Simulation summary

wurtzite GaN (P63mc), Zn on Ga's site, charge 0, spin 1/2, about Cs symmetry, nucleus: Ga with 4 N at 1.93 to 1.95 Å, 1.95 Å from the atom with the most spin by DD-PBE0 on HSE06 geometries (remark: the isotropic part lacks core polarization) -> Fermi contact term for ⁶⁹Ga -73.8 MHz, Ga-69 dipolar hyperfine constant A_dip (A∥ = A_iso + 2A_dip) 1.15 MHz